DFT results

DFT-r2SCAN predicts that Bi₃SbV₄O₁₆ (No. 3) ((100) plane strained biaxially by +0.8%) has a strain energy Es of 0.507 meV/atom and an average in-plane normal stress (+ tensile, − compressive) of 1.028 GPa.
EAM (force field) gives TiMo₃ (No. 225) ((111) plane strained biaxially by +1%) a strain energy Es of 3.741 meV/atom and an average in-plane normal stress (+ tensile, − compressive) of 3.695 GPa.
PET-MAD-S 1.6 (machine-learned potential) predicts that SnGe₂SeTe₂ (No. 164) ((11-20) plane strained biaxially by +2%) has a strain energy Es of 5.951 meV/atom and an average in-plane normal stress (+ tensile, − compressive) of 1.704 GPa.
PET-OMat-S (machine-learned potential) predicts that In₃AlNAs₃ (No. 156) ((0001) plane strained biaxially by +2.4%, remaining dimensions unchanged) has a strain energy Es of 11.58 meV/atom and an average in-plane normal stress (+ tensile, − compressive) of 2.986 GPa.
DFT-PBEsol predicts that Ag₂Cu₂Al (No. 44) (uniaxially strained by -3% along [100]) (remark: doubtful) has a strain energy Es of 1.692 meV/atom.
rVV10 predicts that C₆H₁₆Al₂Cl₄N₂ (No. 2) (uniaxially strained by +1% along [010]) has a strain energy Es of 0.080 meV/atom and a σ_uniaxial (tensile > 0) of 0.195 GPa.
MACE-MPA-0 (machine-learned potential) predicts that Hg₂Zn₅S₅Se₂ (No. 160) ((0001) plane strained biaxially by +1.6%) has a strain energy Es of 4.006 meV/atom and an average in-plane normal stress (+ tensile, − compressive) of 1.703 GPa.
PET-OMat-S (machine-learned potential) gives NbCr₃C₄ (No. 221) ((001) plane strained biaxially by -2%) a strain energy Es of 11.15 meV/atom and an average in-plane normal stress (+ tensile, − compressive) of -10.13 GPa.